Simulation summary

1. RaMn(AsO$_4$)$_2$ in No. 12: r2SCAN+U average Bader charge of Ra 1.74 e, average Bader charge of Mn 2.11 e, average Bader charge of As 2.83 e, average Bader charge of O -1.19 e
2. KCdAcBr$_6$ in No. 163: r2SCAN+rVV10 average Bader charge of K 0.86 e, average Bader charge of Cd 1.10 e, average Bader charge of Ac 2.19 e, average Bader charge of Br -0.69 e
3. Ba3RhZn in Pmmn: r2SCAN+rVV10 average Bader charge of Ba 0.91 e, average Bader charge of Rh -1.76 e, average Bader charge of Zn -0.96 e
4. Y$_2$Mg$_3$Cu$_2$ in No. 12: r2SCAN meta-GGA average Bader charge of Y 1.46 e, average Bader charge of Mg 0.62 e, average Bader charge of Cu -2.39 e
5. SrSnV$_2$O$_8$ in No. 15: r2SCAN meta-GGA average Bader charge of Sr 1.71 e, average Bader charge of Sn 2.66 e, average Bader charge of V 2.28 e, average Bader charge of O -1.11 e
6. La$_4$Ru$_3$C$_5$ in No. 12: r2SCAN meta-GGA average Bader charge of La 1.58 e, average Bader charge of Ru -0.37 e, average Bader charge of C -1.05 e
7. MgPt$_5$Zn$_4$ in No. 123: r2SCAN meta-GGA average Bader charge of Mg 1.62 e, average Bader charge of Pt -0.86 e, average Bader charge of Zn 0.67 e
8. LaPtZn2Ga in Imm2: r2SCAN meta-GGA average Bader charge of La 1.62 e, average Bader charge of Pt -1.44 e, average Bader charge of Zn -0.11 e, average Bader charge of Ga 0.05 e
9. Hf$_2$ZrNi$_2$Pd$_2$As$_4$ in No. 6: r2SCAN meta-GGA average Bader charge of Hf 1.73 e, average Bader charge of Zr 1.63 e, average Bader charge of Ni -0.21 e, average Bader charge of Pd -0.49 e, average Bader charge of As -0.92 e
10. Ti7GaN2 in Fm-3m: r2SCAN meta-GGA average Bader charge of Ti 0.83 e, average Bader charge of Ga -1.66 e, average Bader charge of N -2.08 e
11. orthorhombic LiBH$_4$: r2SCAN meta-GGA average Bader charge of Li 0.91 e, average Bader charge of B 1.77 e, average Bader charge of H -0.67 e
12. quadruple perovskite LaCu$_3$Ru$_4$O$_{12}$: r2SCAN meta-GGA average Bader charge of La 2.13 e, average Bader charge of Cu 1.20 e, average Bader charge of Ru 1.74 e, average Bader charge of O -1.06 e
13. C$_8$H$_7$NS in No. 4: r2SCAN+rVV10 average Bader charge of C 0.03 e, average Bader charge of H 0.07 e, average Bader charge of N -1.28 e, average Bader charge of S 0.50 e
14. Sr2AgSi in P21/m: r2SCAN meta-GGA average Bader charge of Sr 1.32 e, average Bader charge of Ag -1.10 e, average Bader charge of Si -1.53 e
15. LiSr2Pt4Si3 in P-4m2: r2SCAN meta-GGA average Bader charge of Li 0.85 e, average Bader charge of Sr 1.41 e, average Bader charge of Pt -1.44 e, average Bader charge of Si 0.70 e
16. Sc$_2$Mg$_8$Ag in No. 123: r2SCAN meta-GGA average Bader charge of Sc 0.96 e, average Bader charge of Mg 0.23 e, average Bader charge of Ag -3.80 e
17. Ca$_2$CeHfAs$_4$ in No. 10: r2SCAN meta-GGA average Bader charge of Ca 1.43 e, average Bader charge of Ce 1.65 e, average Bader charge of Hf 1.90 e, average Bader charge of As -1.60 e
18. LaPtAs in No. 194: r2SCAN meta-GGA average Bader charge of La 1.70 e, average Bader charge of Pt -1.02 e, average Bader charge of As -0.67 e
19. GdRh$_3$Si$_2$ in No. 191: r2SCAN meta-GGA average Bader charge of Gd 1.71 e, average Bader charge of Rh -0.95 e, average Bader charge of Si 0.57 e
20. NbSeS in No. 186: r2SCAN+rVV10 average Bader charge of Nb 1.63 e, average Bader charge of Se -0.72 e, average Bader charge of S -0.91 e
21. Mg3Ru2RhSn3 in P-62m: r2SCAN meta-GGA average Bader charge of Mg 1.57 e, average Bader charge of Ru -1.17 e, average Bader charge of Rh -2.04 e, average Bader charge of Sn -0.11 e
22. Ba$_2$ThPuO$_6$ in No. 12: r2SCAN+U average Bader charge of Ba 1.56 e, average Bader charge of Th 2.68 e, average Bader charge of Pu 2.42 e, average Bader charge of O -1.37 e
23. La2Al3Ge4 in Cmce: r2SCAN meta-GGA average Bader charge of La 1.42 e, average Bader charge of Al 1.33 e, average Bader charge of Ge -1.70 e
24. CaMn3V4O12 in C2/m: r2SCAN+U average Bader charge of Ca 1.62 e, average Bader charge of Mn 1.74 e, average Bader charge of V 2.08 e, average Bader charge of O -1.26 e